DFT results

According to SevenNet-0 (machine-learned potential), rhombohedral Y2Ga2AlN5 in R3m (remark: without LO-TO splitting) has a top zone-centre optical mode of 616 cm⁻¹.
According to MACE-MPA-0 (machine-learned potential), In5GaSbAs5 in Cm has a shear modulus (VRH average) of 21.98 GPa, a polycrystalline Young's modulus (Hill) of 57.50 GPa, a polycrystalline Poisson's ratio ν (Hill average) of 0.308, an empirical Vickers hardness estimate of 3.319 GPa, a longitudinal wave velocity of the polycrystalline aggregate of 3.868 km/s and a polycrystalline shear wave velocity of 2.037 km/s.
At the PBE+D3 level, nitratine (NaNO3) in R-3c (-1.2% biaxial strain in the (0001) plane) shows a strain energy per atom of 0.730 meV per atom and an average in-plane stress (tensile positive) of -0.767 GPa.
According to GLLB-SC, orthorhombic ordered Cd0.75Zn0.25Te0.5Se0.5 in Cmm2 has a hole effective mass (harmonic mean over directions) of 0.228 m₀.
According to HSE06+D3(BJ)+SOC, OsAl2 in I4/mmm (+1.6% biaxial strain in the (001) plane, other dimensions held) (remark: doubtful: the step to a band edge, which was taken from another method's bands, may not hold here) has a calculated band gap of 0.99 eV.
At the r²SCAN+rVV10 level, Sn3CdO4 in Cm (remark: doubtful: it includes the strain energy of another functional's geometry) shows a heat of formation of -1.26 eV/atom.
At the DFT-PBEsol level, MnFe2Pd4Ni5 in Pmm2 (-2% biaxial strain in the (001) plane) shows a lattice constant a of 3.561 Å, a unit cell dimension b of 3.597 Å, a c-axis lattice parameter of 11.30 Å, a ρ_calc of 10.16 g cm⁻³, a mean nearest-neighbor separation of 2.530 Å and a shortest Ni nearest-neighbour distance of 2.525 Å.
According to DFT (r2SCAN), tetragonal Ru4Pt2NiAl7 in P4mm has a lattice constant a of 3.020 Å, a c-axis lattice parameter of 20.46 Å, a ρ_calc of 9.273 g cm⁻³, a mean nearest-neighbor separation of 2.552 Å, a shortest Al nearest-neighbour distance of 2.485 Å and a first-shell Al bond distance (max.) of 3.180 Å.
According to PBEsol+D3(BJ), trigonal In5AlAs6 in P3m1 (remark: doubtful: so small a gap may close between the k-points) has a calculated band gap of 0.07 eV.
According to AM05, NiAs-type NiBi in P63/mmc (remark: without LO-TO splitting) has a top zone-centre optical mode of 206 cm⁻¹.
According to PET-OMAD-S+D3(BJ) (machine-learned potential), Cs2HgSe in Fm-3m (remark: without LO-TO splitting) has a top zone-centre optical mode of 95 cm⁻¹.
At the DFT-PBE level, orthorhombic HfWV2O8 in Pmmm shows a cell volume per atom of 11.3 Å3/atom.
According to PET-OMat-S (machine-learned potential), monoclinic TaCo4Ni3Si4 in Pm has a bulk modulus B of 190 GPa.
According to MACE-MPA-0 (machine-learned potential), monoclinic ordered Ba1.5Sr0.5OI2 in Cm (uniaxial strain ε = -2.4% along [010]) has a cell volume per atom of 35.9 Å3/atom.
According to MACE-MPA-0+D3(BJ) (machine-learned potential), tetragonal KLaSn2O6 in P4/mmm (initial space group P4/mmm) has a cell volume per atom of 13.6 Å3/atom.
At the GFN1-xTB (tight binding) level, cubic ordered Si0.125Ge0.875 in P-43m shows a min. optical phonon freq. at Γ (imag. as negative) of 60.96 cm⁻¹.